Simulation summary

## CoCl adsorbed on Co/Si-terminated CoSi(100) precovered with 8.5 Cl per nm², 1.17 nm² cell
RPBE//rev-vdW-DF2 results
remark: the same calculation in rev-vdW-DF2 missed its lab check on clean surfaces; the surface itself rearranges; the layer rearranges into a higher form than its reference, and a lower one may exist; an adsorbed state may be short-lived
formation energy referenced to solid Co and gas-phase HCl and H₂: 1.51 eV
change in adsorption energy relative to the clean surface (positive = weaker binding): 2.10 eV

## zinc-blende GaP [F-43m], Re on Ga's site, net spin 0 μB at charge 0 and 1 μB at charge -1
HISS results
remark: this method missed its lab check
ε(-/0) − Ev: 2.04 eV
Ec − ε(-/0): 0.51 eV